C3H7N4Cl (C2/c) | r2SCAN+rVV10 | shortest H–N bond length 1.02 Å | shortest C–H bond length 1.08 Å | shortest C–N bond length 1.34 Å | shortest H–Cl bond length 2.28 Å